DFT results

r²SCAN predicts that tetragonal WSe3 (space group P4/nmm, no. 129) has a ΔE relative to P4/ncc of 275.4 meV per atom.